DFT results

r2SCAN meta-GGA predicts that ScGaS3 (Pnma) (at 600 K) has a median speed (heat carriers along the worst direction) of 2.0 km/s and a median lifetime (heat carriers along the worst direction) of 30 ps.
r2SCAN meta-GGA gives Ru3Ta (#187) (temperature: 300 K) a median speed (heat carriers along the worst direction) of 2.5 km/s and a median lifetime (heat carriers along the worst direction) of 13 ps.
r2SCAN+rVV10 predicts that TaCoTe2 (#156) (temperature: 600 K) has a median speed (heat carriers along the best direction) of 1.9 km/s and a median lifetime (heat carriers along the best direction) of 14 ps.
r2SCAN+rVV10 gives Al5AgSe8 (#111) (temperature: 600 K) a median speed (heat carriers along the worst direction) of 1.5 km/s and a median lifetime (heat carriers along the worst direction) of 24 ps.
r2SCAN+rVV10 predicts that PtGeO4 (#12) (temperature: 600 K) has a median speed (heat carriers along the best direction) of 3.4 km/s and a median lifetime (heat carriers along the best direction) of 10 ps.
r2SCAN+rVV10 gives HfMn2Se6 (#12) (temperature: 300 K) a median speed (heat carriers along the best direction) of 1.7 km/s and a median lifetime (heat carriers along the best direction) of 18 ps.
r2SCAN+rVV10 predicts that PdSiS3 (#12) (temperature: 300 K) has a median speed (heat carriers along the best direction) of 3.2 km/s and a median lifetime (heat carriers along the best direction) of 18 ps.
r2SCAN meta-GGA predicts that MgSr4Si2N6 (#70) (temperature: 600 K) has a median speed (heat carriers along the best direction) of 3.3 km/s and a median lifetime (heat carriers along the best direction) of 0.50 ps.